We ran rev-vdW-DF2 on the reaction CH3NH2* → CH3NH* + H* on Al/Co-terminated CoAl(110) (remark: this method missed its lab check) and found that its E_a from the adsorbed reactant is 0.91 eV and its TS energy vs. gas-phase reactant is -0.20 eV.
We ran optB88-vdW//rev-vdW-DF2 on the surface dissociation step AlF2* + * → AlF* + F* on Al/Rh-terminated RhAl(110) (remark: the same calculation in rev-vdW-DF2 missed its lab check) and found that its E_a from the adsorbed reactant is 0.83 eV.
We ran rev-vdW-DF2 on the reaction Ni(CO)4* → Ni(CO)3* + CO* on Al/Ni-terminated NiAl(110) precovered with 6.4 CO per nm² (0.94 nm² cell) (remark: this method missed its lab check on clean surfaces' barriers) and found that its E_a from the adsorbed reactant is 0.38 eV.
We ran r2SCAN+rVV10//rev-vdW-DF2 on the reaction SiH2* → SiH* + H* on Si-terminated ZrSi2(021) (axes c < a < b) (remark: the same calculation in rev-vdW-DF2 missed its lab check) and found that its E_a from the adsorbed reactant is 0.28 eV.
When dissociation of adsorbed WOF4 into WF4* and O* on Si-terminated t-WSi2(112) (tetragonal) is calculated with r2SCAN+rVV10//rev-vdW-DF2 (remark: the same calculation in rev-vdW-DF2 missed its lab check; a lower path, on which other bonds change too, may exist; only an estimate, as no saddle converged), the E_a from the adsorbed reactant is 1.31 eV and the TS energy vs. gas-phase reactant is 0.68 eV.
When the reaction SiH4* → SiH3* + H* on Rh(111) precovered with 1.9 acac per nm² (1.57 nm² cell, acac: acetylacetonate) is calculated with RPBE//rev-vdW-DF2 (remark: an adsorbed state may be short-lived; it may split as it lands; the saddle is mainly another motion than the bond's breaking; the reactant is unbound in this method, so this means little), the E_a from the adsorbed reactant is 0.10 eV.
When CCHCHCHC* → CCHCCHC* + H* on Ru(0001) is calculated with RPBE//rev-vdW-DF2, the E_a from the adsorbed reactant is 1.28 eV.
When the surface dissociation step Ti(NH)Cl* + * → TiNCl* + H* on N/Ti-terminated TiN(100) is calculated with optB88-vdW//rev-vdW-DF2 (remark: the same calculation in rev-vdW-DF2 missed its lab check; the barrier may be too low, as DFT didn't follow the whole path), the E_a from the adsorbed reactant is 0.98 eV.
When SiCl3* → SiCl2* + Cl* on Ir(111) is calculated with r2SCAN+rVV10//rev-vdW-DF2 (remark: the same calculation in rev-vdW-DF2 missed its lab check), the E_a from the adsorbed reactant is 0.32 eV.
We ran RPBE//rev-vdW-DF2 on CHCHC(a) → C2H2(a) + C(a), NiSi(111), Ni/Si termination (remark: the surface itself rearranges; a much lower path may exist) and found that its E_a from the adsorbed reactant is 1.80 eV.
When CH3C(CH2)N* → CH3CCH2* + N* on ε-TaN(10-11) (N-terminated) is calculated with RPBE//rev-vdW-DF2, the E_a from the adsorbed reactant is 1.34 eV.
We ran optB88-vdW//rev-vdW-DF2 on the reaction Al(C2H5)(Cp)* → Al(C2H5)* + (Cp)* on Al-terminated Al3Ta(110) (remark: the same calculation in rev-vdW-DF2 missed its lab check; the saddle has no imaginary mode on a rigid slab) and found that its E_a from the adsorbed reactant is 0.23 eV.